Calculated properties

antipolar orthorhombic (Pbca) HfO2 with Si on 6.25% of the cation sites, clamped to the polar phase's (111) plane at -2% biaxial strain, in its own lowest orientation, one quasi-random Hf30Si2O64 cell
functional: r2SCAN+rVV10
average effective coordination number of Si: 5.1
d_mean(Si), bond length: 1.799 Å
average effective coordination number of Hf: 6.7
d_mean(Hf), bond length: 2.119 Å
average effective coordination number of O: 3.2
d_mean(O), bond length: 2.081 Å

gaseous GeH2, name: germylene
functional: ωB97M-V without VV10//ωB97X-D3(BJ)
total dipole moment: 0.32 D

gas-phase ion-pair formation e⁻ + Si(vinyl)F → SiF⁺ + C2H3⁻ + e⁻
functional: PBE0-D3(BJ)//ωB97X-D3(BJ)
remark: not checked against measurements
thermodynamic threshold energy at 0 K: 10.57 eV

a C dangling bond (backed by three Si) with added F near the interface of SiO2 on 4H-SiC(11-20), 0.9 Å into the 4H-SiC from interface 1
functional: HSE06
remark: one site in one model; the site was built around H, so may be tight; a lower structure may be missing; not checked against measurements
energy gain on capture of a free F atom (positive if bound) without change of the charge state 0: 3.62 eV
binding energy with respect to free atomic fluorine (positive when bound) for EF at the valence band edge of 4H-SiC: 3.62 eV
binding energy relative to an isolated F atom with the Fermi level at midgap of 4H-SiC (positive = bound): 3.62 eV
binding energy with respect to free atomic fluorine for a Fermi level at the 4H-SiC conduction-band edge (positive means favourable): 2.37 eV

Si(100)-(2×1), with one H on each dimer atom, C atom (in C3H7Cl2Si; bonded to 2 H and 2 C) of the adsorbed product of the step Si-H* + Si(nPr)Cl3 → Si-Si(nPr)Cl2* + HCl, coverage 0.85 per nm²
functional: HSE06 ΔSCF on r2SCAN+rVV10 geometries
remark: not checked against measurements; the product may have lower forms
core-level C 1s binding-energy shift (relative to C bonded to 2 H and 2 C in gaseous Si(nPr)Cl3): -1.53 eV

SiI3N(C(CH3)(NCH3))(CH3) adsorbed on Si-terminated CoSi2(111)
functional: rev-vdW-DF2
remark: this method missed its lab check; a lower, chelated state may have been missed
E_ads (negative if bound): -0.73 eV
formation energy against CH4(g), NH3(g), SiH4(g), HI(g) and H2(g): 1.10 eV

amorphous SiO2 with 4.1 OH per nm², C atom (in C2H6HfO2; bonded to 3 H and O; 3.2 Å above the adsorbate-free surface's top heavy atom) of the adsorbed product of the step O-H* + O-Hf(OMe)3* → (O)2Hf(OMe)2* + MeOH (earlier: Hf(OMe)4 monomer binds at O-H and loses OMe as MeOH), coverage 0.69 per nm²
functional: r2SCAN ΔSCF on r2SCAN+rVV10 geometries
remark: not checked against measurements; one small patch, and a learned potential made the glass; the surface is metastable, as it has a lower form; the product may have lower forms
C 1s core-level shift vs. C bonded to 3 H and O in gaseous hafnium tetramethoxide: 0.35 eV
initial-state part of the C 1s shift (relative to C bonded to 3 H and O in gaseous Hf(OMe)4): 0.81 eV
final-state (screening) part of the C 1s shift (relative to C bonded to 3 H and O in gaseous Hf(OMe)4): -0.46 eV

gas-phase dissociation MoCpBr2⁻ → MoBr2 + Cp⁻
functional: ωB97M-V//ωB97X-D3(BJ)
remark: not checked against measurements
dissociation energy (T = 0 K): 3.97 eV

amorphous InGaZnO4, Zn atom (neighbours O at 1.99, 1.99 and 2.00 Å; H at 1.59 Å; nearest metal Zn at 2.69 Å; 1.59 Å from the defect) at an O vacancy holding two H (charge 0; as two H on metals; the missing O was bonded to 1 Ga and 3 Zn; nearest metals Zn at 1.7 Å, Zn at 1.9 Å, Zn at 2.5 Å, Ga at 3.1 Å and In at 3.4 Å)
functional: r2SCAN ΔSCF
remark: not checked against measurements; a learned potential made the glass
Zn 2p core-level shift (CLS) from the mean Zn binding energy in the pristine film: 0.19 eV

Mo (Im-3m), atomic fluorine adsorbed on the (110) surface, unreconstructed vicinal (5 4 -1) surface, steps along [1-11], terrace width 11.5 Å, one F atom per 8.1 Å of step length
functional: PBEsol
remark: not checked against measurements
step-edge binding energy Eb (most favourable terrace site to most favourable step site, positive for attraction to the step): 0.66 eV
shift in step-edge energy per unit length for terrace-to-step transfer of fluorine: -81 meV/Å
log10 enrichment factor of the preferred step site over the preferred terrace site from dilute-limit Boltzmann statistics at 25 °C: 11.1
log10 enrichment factor of the preferred step site over the preferred terrace site from dilute-limit Boltzmann statistics at 200 °C: 7.0
log10 enrichment factor of the preferred step site over the preferred terrace site from dilute-limit Boltzmann statistics at 400 °C: 4.9

baddeleyite (O2Zr), substitutional tellurium impurity at the oxygen site, lowest-energy configuration for each charge state
functional: HSE06
remark: not checked against measurements
change in defect formation energy at -1.5% volumetric strain under hydrostatic deformation, charge state 0: 233 meV
change in defect formation energy at +1.5% volumetric strain under hydrostatic deformation, charge state 0: -264 meV
formation energy at -2% (001) biaxial strain relative to the unstrained crystal, q = 0: 997 meV
formation energy at +2% (001) biaxial strain relative to the unstrained crystal, q = 0: -920 meV
change in defect formation energy at -1% strain under uniaxial stress along [100], charge state 0: 60 meV
change in defect formation energy at +1% strain under uniaxial stress along [100], charge state 0: -80 meV

α-GaN, nitrogen vacancy complexed with a substitutional calcium impurity at the gallium site, net magnetization 1 μB (q = +1), 0 μB (q = 0)
functional: HISS
remark: from an extrapolated curve; such barriers missed their lab check, and real ones can be far lower
classical hole capture barrier at charge 0 from the configuration coordinate diagram: 0.04 eV

dissociative electron capture by gaseous CH2FCH2F to give CH2FCH2 + F⁻, parent molecule: 1,2-difluoroethane
functional: B2GP-PLYP-D3(BJ)//ωB97X-D3(BJ)
remark: not checked against measurements
thermodynamic threshold energy at 0 K: 1.33 eV

monoclinic HfO2 (P21/c), La on Hf's site, charge 0, spin 1/2, about C1 symmetry, nucleus: Hf with 7 O at 2.00 to 2.30 Å, 2.1 Å from the atom with the most spin
functional: r2SCAN on HSE06 geometries
remark: the isotropic part lacks core polarization
isotropic hyperfine coupling constant of ¹⁷⁷Hf: -19.8 MHz
axial part (A∥ − A_iso)/2 of the ¹⁷⁷Hf hyperfine tensor: -1.07 MHz

bare RuAl(110) surface, surface Ru atom (bonded to 6 Al and 4 Ru, and to C of the adsorbate; 0.1 Å above the adsorbate-free surface's top heavy atom; one of 2 alike) beside intact adsorbed CF2, surface concentration Γ = 1.00 nm⁻²
functional: r2SCAN ΔSCF on r2SCAN+rVV10 geometries
remark: its lab check passed, but had no case like this; at best metastable, as a reacted form is lower
Ru 3d5/2 relative binding energy (substrate line set to zero): 0.28 eV
Ru 3d5/2 CLS in the initial-state approximation, relative to the substrate peak: 0.28 eV
final-state relaxation term in BE(Ru 3d5/2) − BE(substrate Ru 3d5/2): 0.00 eV

restructured pre-fluorinated w-ZnO(10-10) carrying F, after O-to-F exchange of 4.5 O nm⁻² at 2 F per O removed, 1.34 nm² slab cell
functional: r2SCAN+rVV10
remark: a rebuilt layer, which a real surface needn't reach
valence band edge of the top half of the slab, referenced to the vacuum level: -7.54 eV
vacuum-referenced CBM projected on the upper half of the slab: -5.47 eV

Sc(CH3)I2/Al3Sc(111) with mixed Al/Sc termination
functional: optB88-vdW//rev-vdW-DF2
remark: the same calculation in rev-vdW-DF2 missed its lab check
ΔE_form (ref. Sc(s), CH4(g), HI(g), H2(g)): -5.16 eV

LuNaO8Pd6 (Pm-3), r2SCAN-optimized geometry
functional: r2SCAN + SOC
remark: it has a gap, or nearly one, in some functional, so may be no metal
resistivity–mean free path product, constant-λ approximation: 105 ×10⁻¹⁶ Ω m²

single gas-phase pair of neutral Ga and Pb atoms, state: lowest found, ratio: interaction energy / unscreened nuclear repulsion energy
functional: scalar-relativistic r2SCAN
remark: not checked against measurements
V(r)/[Z₁Z₂e²/(4πε₀r)] at a separation of 0.8 Å: 0.0121
V(r)/[Z₁Z₂e²/(4πε₀r)] at a separation of 0.9 Å: 0.00843
V(r)/[Z₁Z₂e²/(4πε₀r)] at a separation of 1 Å: 0.00584

the reaction Ti(CH3)Cl3* + AlH3* → Ti(CH3)Cl2* + AlH3Cl* on Al-terminated γ-TiAl(110)
functional: harmonic transition-state theory on r2SCAN+rVV10//rev-vdW-DF2
remark: the same calculation in rev-vdW-DF2 missed its lab check on barriers; the slab's lower magnetic state isn't used
log10(kf/s⁻¹) at 200 °C, per site at unit coverages: -0.5
log10(kf/s⁻¹) at 300 °C, per site at unit coverages: 1.9
log10(kf/s⁻¹) at 400 °C, per site at unit coverages: 3.6

amorphous In-Ga-Zn oxide (In:Ga:Zn = 1:4:1), O atom (bonded to 2 In and 1 Ga; 2.62 Å from the defect) at an O vacancy holding one H (charge -1; as H on metal; the missing O was bonded to 1 In and 2 Ga; nearest metals Ga at 1.4 Å, In at 1.9 Å, Ga at 2.1 Å, In at 3.4 Å and Ga at 3.5 Å)
functional: r2SCAN
remark: such values missed their lab check; a learned potential made the glass; metals trap two of the electrons, and in HSE06 such forms are almost never as stable as charge +1
¹⁷O quadrupolar coupling constant C_Q: 5.21 MHz
η (EFG): 0.44

clean (0001) facet of Ru, reaction Hf(NO3)4 → HfN4O12* (with its ring open) at a full inhibitor layer of acetic acid (bound by AcOH → C2H3O2* + ½ H2; 7.6 per nm²), 1.57 nm² supercell, gas pressure 10 Pa
functional: transition-state theory on optB88-vdW//r2SCAN+rVV10
remark: not checked against measurements; a product has no bond to the surface, and might desorb; an inhibitor lifts off the surface, over an unknown barrier; includes a rearrangement of the surface; the inhibitors move aside, over an unknown barrier; with estimated vibrations
common logarithm of the rate coefficient for the reverse process (per second) at 250 °C: -5.7

formation of CHC* and CH* from CHCCH* on (10-11)-oriented hexagonal MoSi2 with a terminating Si layer
functional: r2SCAN+rVV10//rev-vdW-DF2
remark: the same calculation in rev-vdW-DF2 missed its lab check
Ea from the adsorbed reactant: 1.93 eV

gaseous ZrF(NMe2)2, name: bis(dimethylamido)fluorozirconium
functional: ωB97X-D3(BJ)
charge on the Zr atom from Hirshfeld population analysis (HPA): 0.57 e
charge on the F atom from Hirshfeld population analysis (HPA): -0.32 e
Hirshfeld charge q(NMe2) of each dimethylamido ligand: -0.13 e
Hirshfeld atomic spin population of zirconium: 0.95
Hirshfeld atomic spin population of fluorine: 0.01
Hirshfeld spin population of each N(CH₃)₂ group: 0.02

bond scission of adsorbed NH2 that gives NH* and H* on platinum (111)
functional: RPBE//rev-vdW-DF2
remark: not checked against measurements
ΔrE for separately adsorbed species: 0.03 eV

bare TiN(100) surface, reaction Si(nBu)(OH)3 → C4H11O3Si* + H* (by O-H scission, with the H going to the surface's N; Si(nBu)(OH)3 = butyltrihydroxysilane), in-plane cell area 1.16 nm²
functional: RPBE//r2SCAN+rVV10
remark: r2SCAN+rVV10 missed its lab check on barriers
ETS − EIS, with the adsorbed state as initial state (IS): 0.19 eV
ΔE‡ relative to the separated reactants: 0.41 eV

Al (Fm-3m), cleavage through a sheet of Ti on Al sites in the (111) plane, 3.63 Ti per nm² or 1 per 4 primitive cells of the plane, neutral cell, cut between atomic planes 2.30 Å apart
functional: r2SCAN
remark: this method missed its lab check
change in relaxed work of separation per Ti atom (bulk-to-surface segregation energy, negative if embrittling): 0.31 eV
change in relaxed work of separation ΔW_sep/W_sep,0 relative to the pure crystal: 9.7 %

near-interface H interstitial in Si4O5N2/Si(001), on the a-Si4O5N2 side, 0.5 Å from interface 1, bonds to Si: 1 at charge +1, 1 at charge -1
functional: HSE06
remark: one site in one model; the H stays a proton, with its electrons on the stack's own atoms; this method missed its lab check
isotropic HFCC (29Si) of the atom with the largest spin population, charge state 0: -640.7 MHz

amorphous indium-gallium oxide (1:1 In:Ga), Ga atom (bonded to 4 O; 3.72 Å from the defect) at an O vacancy holding one H (charge +1; as H on metal; the missing O was bonded to 3 In and 1 Ga; nearest metals Ga at 1.8 Å, In at 2.3 Å, In at 2.4 Å, Ga at 3.2 Å and In at 3.3 Å)
functional: r2SCAN
remark: not checked against measurements; a learned potential made the glass; without the cell's charged background, about 0.2 eV higher per unit of positive charge; with the core hole its sign may differ
Ga 1s binding energy shift in the initial-state approximation, relative to the Ga mean in the pristine film: -0.33 eV
Ga 1s binding energy shift without final-state effects, relative to the same atom in the absence of the defect: -0.09 eV

bromellite (BeO), hydrogen interstitial, charge state +1, free-carrier scattering neglected, defect concentration 1 × 10²⁰ cm⁻³, directionally averaged
functional: HSE06 (partly with r2SCAN force constants) + T-matrix and Boltzmann transport
remark: the same calculation in r2SCAN missed its lab check on dopants that give free carriers; the defect's scattering is probably a little low; rough, as an atom is too loosely held to be harmonic
lattice thermal conductivity κL at 300 K with the defect modeled as a massless force-constant perturbation: 178 W/m-K

Al7InN8 (Cm), arsenic interstitial, ordered phase of the alloy
functional: r2SCAN with HSE06 band edges
remark: a lower state may be missing
lowest stable charge state q: -1 e

reactant adduct in the vapor-phase protolysis step RhCl3 + CH3OH → Rh(CH3O)Cl2 + HCl, in the singlet electronic state
functional: PW6B95-D3(BJ)//ωB97X-D3(BJ)
remark: not checked against measurements; a ground state's spin is unsure
H(298 K) − ΣH(free reactants, 298 K): -98.5 kJ mol⁻¹